| compound | system | functional | remark | result |
|---|---|---|---|---|
| gas-phase protolysis MoCp2Cl2 + N2H4 → Mo(NH2NH)Cp2Cl + HCl | - | r2SCAN-D4//ωB97X-D3(BJ) | the same calculation in ωB97M-V missed its lab check on activation energies | enthalpy change at 298 K from the separated reactants to the singlet activated complex of step 2 of 2 31.0 kJ/mol |
| gas-phase reaction MoH2Cp2 + Si(NH2)(OSiH3)3 → MoH2(NH2)Cp + Si(OSiH3)3(cyclo[CHCHCHCHCH]) | second reactant: a molecular model of an amino group on oxide; surface modeled: silicon oxynitride | r2SCAN-D4//ωB97X-D3(BJ) | not checked against measurements; the saddle lies below the separated products; another of the model's groups binds in the highest saddle, which may lie too low; part of the path wasn't followed, so the barrier may be higher | ΔH‡(298 K) from separated reactants on the singlet surface 219.0 kJ/mol |
| the gas-phase ligand exchange PtH(CH3)(cod) + SiH4 → PtH2(cod) + SiH3CH3 | cod: 1,5-cyclooctadiene | PW6B95-D3(BJ)//ωB97X-D3(BJ) | not checked against measurements | enthalpy change at 298 K from the separated reactants to the singlet activated complex of step 1 of 2 45.3 kJ/mol |
| the gas-phase silylation Rh(hfac)(CO)2 + SiHCl3 → Rh(SiCl3)(CO)2 + Hhfac | Hhfac: hexafluoroacetylacetone (enol), hfac: hexafluoroacetylacetonate | ωB97M-V//ωB97X-D3(BJ) | not checked against measurements | enthalpy change at 298 K from the separated reactants to the singlet activated complex of step 2 of 2 85.5 kJ/mol |